First-principles data

compound; symmetry; case; theory; remark; result
Ni6AgS8; R-3; Br substituting for S (next to 1 Ag and 3 Ni), 1 in 16; hybrid DFT (HSE06); -; electronic DOS in a window of about ±0.4 eV centered on the Fermi energy 0.358 states/eV per atom
1T-TiSe₂; P3̄m1, No. 164; Mo_Ti center, 1 in 9; hybrid DFT (HSE06); -; "electronic DOS in a window of about ±0.4 eV centered on the Fermi energy 0.151 states/eV per atom; spin polarization around the Fermi energy 43.41 %; net magnetic moment of the simulation cell (spin only) 2.377 Bohr magnetons; maximum local spin moment 1.836 Bohr magnetons"
triclinic Sn₄Si₄C₅Ge₃; P1, No. 1; Si_C⁰ center (site 3 of 5), 32-atom cell; DFT (r2SCAN); -; electronic DOS in a window of about ±0.4 eV centered on the Fermi energy 0.092 states/eV per atom
tetragonal PuNTe; P4/nmm, No. 129; V_Pu⁰ center, 24-atom cell; DFT (LDA); -; "electronic DOS in a window of about ±0.4 eV centered on the Fermi energy 1.703 states/eV per atom; spin polarization around the Fermi energy 61.89 %; net magnetic moment of the simulation cell (spin only) 23.42 Bohr magnetons; maximum local spin moment 3.401 Bohr magnetons"
MnFePtNi; Imm2; neutral Pt vacancy, 32-atom cell; OFR2; -; "electronic DOS in a window of about ±0.4 eV centered on the Fermi energy 1.097 states/eV per atom; spin polarization around the Fermi energy -5.19 %; net magnetic moment of the simulation cell (spin only) 1.662 Bohr magnetons; maximum local spin moment 3.366 Bohr magnetons"
hexagonal Sr₅Al₅Sn; P6̄m2, No. 187; Hg_Al center (3-fold site), 1 in 20; DFT (PBEsol); -; electronic DOS in a window of about ±0.4 eV centered on the Fermi energy 0.428 states/eV per atom
tetragonal CrPt₂Au; P4/mmm, No. 123; -; BEEF-vdW; -; "electronic DOS in a window of about ±0.4 eV centered on the Fermi energy 0.835 states/eV per atom; spin polarization around the Fermi energy 68.41 %; maximum local spin moment 3.123 Bohr magnetons"
tetragonal TaW₃; P4/mmm, No. 123; Zr_Ta center, 1 in 8; N12; -; electronic DOS in a window of about ±0.4 eV centered on the Fermi energy 0.441 states/eV per atom
tetragonal TiMn₂Al; P4/mmm, No. 123; V_Al⁰ center, 32-atom cell; r2SCAN+rVV10; doubtful; "electronic DOS in a window of about ±0.4 eV centered on the Fermi energy 0.624 states/eV per atom; spin polarization around the Fermi energy -34.74 %; net magnetic moment of the simulation cell (spin only) 29.93 Bohr magnetons; maximum local spin moment 2.810 Bohr magnetons"
rhombohedral Cu₂CoTi₃S₈; R3̄m, No. 166; Br_S center (next to 1 Cu and 3 Ti), 1 in 16; optPBE-vdW; -; "electronic DOS in a window of about ±0.4 eV centered on the Fermi energy 0.427 states/eV per atom; spin polarization around the Fermi energy -1.53 %; net magnetic moment of the simulation cell (spin only) 2.016 Bohr magnetons; maximum local spin moment 1.649 Bohr magnetons"
tetragonal LaPtIn₃; I4mm, No. 107; Hg_In center (9-fold site), 1 in 15; BEEF-vdW; -; electronic DOS in a window of about ±0.4 eV centered on the Fermi energy 0.521 states/eV per atom
cubic RhInBi; F4̄3m, No. 216; -; DFT (PBEsol); -; electronic DOS in a window of about ±0.4 eV centered on the Fermi energy 0.444 states/eV per atom
monoclinic Rb₂NbBr₂I₄; C2/m, No. 12; Te_I center (3-fold site), 1 in 16; HISS; -; electronic DOS in a window of about ±0.4 eV centered on the Fermi energy 0.222 states/eV per atom
hexagonal Hf₄CrN₃; P6₃/mmc, No. 194; C_N center (site 2 of 2), 16.7% C; rMGGAC; -; "electronic DOS in a window of about ±0.4 eV centered on the Fermi energy 0.321 states/eV per atom; spin polarization around the Fermi energy 28.65 %; maximum local spin moment 3.052 Bohr magnetons"
Hf6PdGa2; P-62m; neutral Ga vacancy, 27-atom cell; DFT (r2SCAN); -; electronic DOS in a window of about ±0.4 eV centered on the Fermi energy 0.859 states/eV per atom
tetragonal YRh₄Si₂; P4₂/mnm, No. 136; Al_Si center, 1 in 8; hybrid DFT (HSE06); -; electronic DOS in a window of about ±0.4 eV centered on the Fermi energy 0.438 states/eV per atom
SrNiCuGa; R3m; Zn substituting for Cu, 1 in 8; BEEF-vdW; -; electronic DOS in a window of about ±0.4 eV centered on the Fermi energy 0.551 states/eV per atom
trigonal Mg₂Zr₄CN; P3̄m1, No. 164; V_N⁰ center, 32-atom cell; TM; -; electronic DOS in a window of about ±0.4 eV centered on the Fermi energy 0.698 states/eV per atom
orthorhombic Pd₁₃Au₃; Amm2, No. 38; Li_Pd center (site 1 of 7), 1 in 26; HISS; -; electronic DOS in a window of about ±0.4 eV centered on the Fermi energy 0.868 states/eV per atom
β-Sn; -; -; DFT (r2SCAN); -; electronic DOS in a window of about ±0.4 eV centered on the Fermi energy 0.471 states/eV per atom
Cu3Au-type VIr₃; -; In_Ir center, 1 in 24; vdW-DF-cx; -; electronic DOS in a window of about ±0.4 eV centered on the Fermi energy 0.708 states/eV per atom
monoclinic Y₄AuGaO; P2₁/m, No. 11; -; HSEsol; -; electronic DOS in a window of about ±0.4 eV centered on the Fermi energy 0.222 states/eV per atom
orthorhombic V₂TaMoS₈; Imm2, No. 44; -; rev-vdW-DF2; doubtful: the average over energy may be far from the value at the Fermi level itself, and can even change the other way; electronic DOS in a window of about ±0.4 eV centered on the Fermi energy 0.499 states/eV per atom
tetragonal Co₃NiAl₄; P4/mmm, No. 123; V_Al⁰ center (next to 8 Co), 32-atom cell; DFT (r2SCAN); doubtful; "electronic DOS in a window of about ±0.4 eV centered on the Fermi energy 0.410 states/eV per atom; net magnetic moment of the simulation cell (spin only) 1.098 Bohr magnetons; maximum local spin moment 0.436 Bohr magnetons"
rhombohedral CoCuAl₃; R3m, No. 160; Ga_Al center (next to 3 Co), 1 in 21; DFT (PBEsol); -; "electronic DOS in a window of about ±0.4 eV centered on the Fermi energy 0.715 states/eV per atom; spin polarization around the Fermi energy -30.53 %; net magnetic moment of the simulation cell (spin only) 6.147 Bohr magnetons; maximum local spin moment 0.981 Bohr magnetons"
tetragonal VW₃Pd₂; P4mm, No. 99; -; DFT (PBEsol); -; "electronic DOS in a window of about ±0.4 eV centered on the Fermi energy 0.831 states/eV per atom; VRH shear modulus G 65.47 GPa; Hill Young's modulus EH 181.5 GPa; ΔE_mix vs. P4/nmm V₂Pd and P4/nmm W₂Pd 20.15 meV atom⁻¹; Poisson's ratio (Hill) 0.386; polycrystalline longitudinal sound velocity 4.818 km/s"
tetragonal Zr₄NbC₅; I4/mmm, No. 139; W_Nb center, 1 in 5; DFT (PBEsol); -; electronic DOS in a window of about ±0.4 eV centered on the Fermi energy 0.243 states/eV per atom
rhombohedral Fe₄CoGe₂; R3̄m, No. 166; Co_Fe⁰ center (next to 3 Co, 7 Fe and 4 Ge), 28-atom cell; DFT (PBEsol); -; "electronic DOS in a window of about ±0.4 eV centered on the Fermi energy 0.619 states/eV per atom; spin polarization around the Fermi energy 1.50 %; net magnetic moment of the simulation cell (spin only) 34.33 Bohr magnetons; maximum local spin moment 2.373 Bohr magnetons"
hexagonal Sc₂ZrS₃; P6₃/mmc, No. 194; V_Sc⁰ center, 36-atom cell; OFR2; -; electronic DOS in a window of about ±0.4 eV centered on the Fermi energy 0.452 states/eV per atom
hexagonal Zr₆RuSe₂; P6̄2m, No. 189; -; hybrid DFT (HSE06); -; "electronic DOS in a window of about ±0.4 eV centered on the Fermi energy 0.556 states/eV per atom; VRH shear modulus G 67.11 GPa; Hill Young's modulus EH 171.8 GPa; elastic stiffness coefficient c11 208.6 GPa; elastic stiffness coefficient c12 81.29 GPa; elastic stiffness coefficient c13 98.51 GPa"
hexagonal Ta₂W₃C₅; P6̄m2, No. 187; Nb_Ta center, 25% Nb; r2SCAN+SOC; -; electronic DOS in a window of about ±0.4 eV centered on the Fermi energy 0.397 states/eV per atom
tetragonal FeCo₃Al₂; P4/mmm, No. 123; -; DFT (PBEsol); doubtful: the average over energy may be far from the value at the Fermi level itself, and can even change the other way; "electronic DOS in a window of about ±0.4 eV centered on the Fermi energy 0.490 states/eV per atom; spin polarization around the Fermi energy -7.91 %"